Ho1 I1 O1 (space group P4/nmm) / r²SCAN+rVV10 / mass density: 7.38 g/cm^3 / decomposition energy ΔEd (compound minus competing phases): -149 meV per atom
Hg8 Nb1 Ti1 (space group Pm-3m) / r2SCAN meta-GGA / mass density: 10.27 g/cm^3 / decomposition energy ΔEd (compound minus competing phases): 277 meV per atom / E_coh per atom: 1.22 eV atom⁻¹ / N(EF): 0.61 per eV per atom
Cu8 In2 S9 (space group P-3m1) / r2SCAN meta-GGA / mass density: 4.77 g/cm^3 / decomposition energy ΔEd (compound minus competing phases): 49 meV per atom / E_coh per atom: 3.68 eV atom⁻¹ / N(EF): 0.52 per eV per atom
Eu2 In1 Na1 Se4 (space group Cmmm) / r²SCAN+rVV10 / mass density: 5.90 g/cm^3 / E_coh per atom: 4.06 eV atom⁻¹ / N(EF): 0.85 per eV per atom
As2 K2 Si1 (space group Ibam) / r2SCAN meta-GGA / mass density: 2.87 g/cm^3 / E_coh per atom: 3.01 eV atom⁻¹
CaNb4Fe8 (space group P6/mmm) / r2SCAN meta-GGA / mass density: 7.41 g/cm^3 / E_coh per atom: 4.92 eV atom⁻¹ / N(EF): 0.648 per eV per atom
I1 Li2 O7 V1 (space group P-1) / r²SCAN+U / mass density: 4.29 g/cm^3 / decomposition energy ΔEd (compound minus competing phases): 38 meV per atom
I1 Rh1 Te1 (space group P6_3mc) / r²SCAN+rVV10 / mass density: 7.13 g/cm^3 / decomposition energy ΔEd (compound minus competing phases): 23 meV per atom / E_coh per atom: 3.66 eV atom⁻¹
Te6 Th1 Zr2 (space group R-3) / r²SCAN+rVV10 / mass density: 6.39 g/cm^3 / decomposition energy ΔEd (compound minus competing phases): 53 meV per atom / E_coh per atom: 4.83 eV atom⁻¹
Br5 Cs2 Nb1 S1 (space group I4mm) / r2SCAN meta-GGA / mass density: 4.14 g/cm^3 / decomposition energy ΔEd (compound minus competing phases): -12 meV per atom / E_coh per atom: 3.48 eV atom⁻¹
La13 Rh4 Sb9 Te4 (space group R3) / DFT (PBEsol) / mass density: 6.95 g/cm^3 / N(EF): 0.21 per eV per atom
CaMn2Si2C (space group P4/mmm) / r2SCAN meta-GGA / mass density: 4.21 g/cm^3 / decomposition energy ΔEd (compound minus competing phases): 133 meV per atom / E_coh per atom: 4.52 eV atom⁻¹ / N(EF): 0.44 per eV per atom
LiNiAlSi (space group F-43m) / DFT (PBE) / mass density: 4.15 g/cm^3 / E_coh per atom: 3.97 eV atom⁻¹ / N(EF): 0.22 per eV per atom
B1 C3 Lu3 (space group Cmcm) / r2SCAN meta-GGA / mass density: 9.81 g/cm^3 / decomposition energy ΔEd (compound minus competing phases): -43 meV per atom / E_coh per atom: 6.64 eV atom⁻¹ / N(EF): 0.11 per eV per atom
BeMnF4 (space group Cmcm) / r²SCAN+U / mass density: 3.26 g/cm^3 / decomposition energy ΔEd (compound minus competing phases): 25 meV per atom
C1 N4 Si2 (space group Aea2) / r²SCAN+rVV10 / mass density: 2.25 g/cm^3 / decomposition energy ΔEd (compound minus competing phases): 101 meV per atom / E_coh per atom: 6.02 eV atom⁻¹
As1 Be4 Zr3 (space group R-3m) / r²SCAN+rVV10 / mass density: 5.29 g/cm^3 / E_coh per atom: 5.09 eV atom⁻¹ / N(EF): 0.334 per eV per atom
LaHf3N5 (space group Cmcm) / DFT (PBE) / mass density: 10.31 g/cm^3 / decomposition energy ΔEd (compound minus competing phases): -93 meV per atom / E_coh per atom: 7.15 eV atom⁻¹
Be5 Mn1 (space group F-43m) / r2SCAN meta-GGA / mass density: 3.14 g/cm^3 / decomposition energy ΔEd (compound minus competing phases): 63 meV per atom / E_coh per atom: 3.77 eV atom⁻¹ / N(EF): 0.18 per eV per atom
Ag1 Cl3 Hg1 (space group R3c) / r²SCAN+rVV10 / mass density: 5.74 g/cm^3 / decomposition energy ΔEd (compound minus competing phases): 34 meV per atom / E_coh per atom: 2.31 eV atom⁻¹
delafossite-type CuNbN2 / r²SCAN+rVV10 / mass density: 6.23 g/cm^3 / decomposition energy ΔEd (compound minus competing phases): 149 meV per atom / E_coh per atom: 5.74 eV atom⁻¹
SrBeCm2O5 (space group C2) / r2SCAN meta-GGA / mass density: 9.76 g/cm^3 / decomposition energy ΔEd (compound minus competing phases): 37 meV per atom / E_coh per atom: 6.28 eV atom⁻¹
NaTiSi2O6 pyroxene (space group C2/c) / r2SCAN meta-GGA / mass density: 3.38 g/cm^3 / decomposition energy ΔEd (compound minus competing phases): -15 meV per atom / E_coh per atom: 6.17 eV atom⁻¹
YAuPb (space group F-43m) / r2SCAN meta-GGA / mass density: 10.43 g/cm^3 / decomposition energy ΔEd (compound minus competing phases): -96 meV per atom / E_coh per atom: 4.27 eV atom⁻¹ / N(EF): 0.04 per eV per atom